Calculated properties

compound, symmetry, functional, volume [Å^3/atom]
monoclinic RhPt₂Te₆, No. 12, PBE, 25.4